First-principles data

Within PBE0-D3(BJ)/SMD//B3LYP-D4, the aqueous cleavage of the Ti-N bond of Ti(OH)3-NHTi(OH)3 (a cluster model of the oxidised surface of a nitride of Ti) by HF (3 further explicit waters, etchant at 1 mol/L, a path on which the metal first binds the new group) (remark: this method missed its lab check; no saddle was found, so a constrained structure stands in for it; includes the metal's uptake of water; the metal may hold too few waters; forms with a further bridge, which can be much lower, were left out) is found to have a Gibbs free energy change ΔG on going from the separated reactants to the second TS (Ti–N scission) at 25 °C of -32.1 kJ/mol.

Within r2SCAN-D4/SMD//B3LYP-D4, the aqueous-phase water attack that cleaves the Si-O bond of a low-k carbon-doped oxide model (the Si(CH3)(OH)2-OSiH3 cluster) (2 further explicit waters, in pure water, associative path) (remark: this method missed its lab check; in ωB97M-V/SMD it lies below a neighboring minimum, so is no barrier from that side) is found to have a free energy of the hydrogen-transfer transition state TS2 with respect to the isolated reactants at 25 °C of 93.7 kJ/mol.

Within LC-ωPBE-D3(BJ)/SMD//B3LYP-D4, Sn-O bond breaking by HF(aq) in SnO2 modeled as a Sn(OH)3-OSn(OH)3 cluster (6 further explicit waters, etchant at 1 mol/L, a path on which the metal first binds the new group) (remark: this method missed its lab check; in ωB97M-V/SMD it lies below a neighboring minimum, so is no barrier from that side; includes the metal's uptake of water; the metal may hold too few waters; forms with a further bridge, which can be much lower, were left out) is found to have a G(TS2, 2 H transfers) − G(separated reactants) at 25 °C of -85.8 kJ/mol.

the wet-etch step in which aqueous H2F3⁻ breaks the Si-N bond of the SiCN cluster model Si(CH3)(OH)2-NHSiH3 (3 further explicit waters, etchant at 1 mol/L, associative path) was studied in LC-ωPBE-D3(BJ)/SMD//B3LYP-D4 (remark: this method missed its lab check; in ωB97M-V/SMD it lies below a neighboring minimum, so is no barrier from that side), where its Gibbs free energy change ΔG on going from the separated reactants to the second TS (Si–N scission) at 25 °C equals 9.8 kJ/mol.

Within r2SCAN-D4/SMD//B3LYP-D4, hydrolysis of Si(OH)3–GeH3 (a cluster mimicking SiGe) at the Si–Ge bond promoted by NH3(aq) (3 further explicit waters, etchant at 1 mol/L, associative path) (remark: this method missed its lab check; in ωB97M-V/SMD it lies below a neighboring minimum, so is no barrier from that side) is found to have a free energy of the hydrogen-transfer transition state TS2 with respect to the isolated reactants at 25 °C of 40.5 kJ/mol and a G_rel of the 3rd TS (Si-Ge bond-breaking step, T = 25 °C, zero at isolated reactants) of 36.7 kJ/mol.

the cleavage of the Si–O bond in the Ga silicate model cluster SiF3-OGa(OH)2(H2O) by aqueous HF2⁻ (3 further explicit waters, etchant at 1 mol/L, associative path) was studied in LC-ωPBE-D3(BJ)/SMD//B3LYP-D4 (remark: this method missed its lab check; in ωB97M-V/SMD it lies below a neighboring minimum, so is no barrier from that side; includes the metal's uptake of water; the metal may hold too few waters; forms with a further bridge, which can be much lower, were left out), where its G(TS2, 2 H transfers) − G(separated reactants) at 25 °C equals -27.6 kJ/mol and its G_rel of the 4th TS (3 hydrogen transfers, 25 °C, zero at separated reactants) equals -20.9 kJ/mol.

aqueous F⁻/NH4⁺ cleavage of the Ge–Ge bond in GeH(GeH3)(OH)–GeH3, a cluster model for germanium (3 further explicit waters, etchant at 1 mol/L, its parts already together, direct path with no adduct) was studied in LC-ωPBE-D3(BJ)/SMD//B3LYP-D4 (remark: this method missed its lab check; no saddle was found, so a constrained structure stands in for it), where its ΔG(separated reactants → transition state 2) for forming the Ge–O bond at 25 °C equals 135.0 kJ/mol.

Within r2SCAN-D4/SMD//B3LYP-D4, the oxidation of the Ge–Si bond in the SiGe cluster model GeH2(SiH3)-SiH3 by HO2⁻ in water (1 further explicit water, etchant at 1 mol/L, multistep oxidation) (remark: this method missed its lab check; with so few waters the separated reactants lie too high, so the etchant seems too reactive) is found to have a Gibbs energy of the second transition state relative to the separated reactants (Ge-O forms, Ge-Si breaks and O-O breaks, 25 °C) of -3.8 kJ/mol.

the cleavage of the Y–O bond by aqueous F⁻ in the Y(OH)F(H2O)-OY(OH)2(H2O) cluster model of Y2O3 (3 further explicit waters, etchant at 1 mol/L, a path on which the metal first binds the new group) was studied in ωB97M-V/C-PCM//B3LYP-D4 (remark: this method missed its lab check; in ωB97M-V/SMD it lies below a neighboring minimum, so is no barrier from that side; includes the metal's uptake of water; the metal may hold too few waters; forms with a further bridge, which can be much lower, were left out), where its Gibbs energy of the Y–O cleavage/H-transfer transition state TS2 at 25 °C relative to the reactants at infinite separation equals -132.0 kJ/mol.

oxidation of the Si-H bond of Si(SiH3)(OH)2-H by H2O2 in HF-containing aqueous solution, Si(SiH3)(OH)2-H modelling Si (3 further explicit waters, etchant at 1 mol/L, its parts already together, multistep oxidation) was studied in ωB97M-V/C-PCM//B3LYP-D4 (remark: this method missed its lab check; probably too high, as this functional overestimates saddles with a long O-O bond), where its G(TS2) − G(separated reactants), H–O forming, Si–H breaking, O–O breaking, 2 H transfers, 25 °C equals 112.7 kJ/mol.

the aqueous In–As oxidation reaction between H2O2 and the In(OH)2(H2O)–AsH2 molecular cluster model of InAs (6 further explicit waters, etchant at 1 mol/L, multistep oxidation) was studied in ωB97M-V/C-PCM//B3LYP-D4 (remark: this method missed its lab check; probably too high, as this functional overestimates saddles with a long O-O bond; includes the metal's uptake of water; the metal may hold too few waters), where its Gibbs free energy change from the free reactants to the second transition state (As–O bond forms as the In–As and O–O bonds break and hydrogen is transferred) at 25 °C equals 77.2 kJ/mol.

the silicon nitride wet-etch step in which aqueous H3O⁺ breaks the Si-N bond of the model cluster Si(NH2)3-NH2 by acid hydrolysis (4 further explicit waters, etchant at 1 mol/L, associative path) was studied in ωB97M-V/C-PCM//B3LYP-D4 (remark: this method missed its lab check; in ωB97M-V/SMD it lies below a neighboring minimum, so is no barrier from that side), where its free energy of the hydrogen-transfer transition state TS2 with respect to the isolated reactants at 25 °C equals -21.6 kJ/mol and its Gibbs free energy of TS3 (2 H transfers) relative to the separated reactants at 25 °C equals -16.7 kJ/mol.